Calculated properties

Sr2SbAsO6 (space group C2/m)
functional: PBEsol+D3
remark: doubtful: it includes the strain energy of another functional's geometry
ΔE_mix vs. C2/m SrSbO₃ and C2/m SrAsO₃: -6.491 meV/atom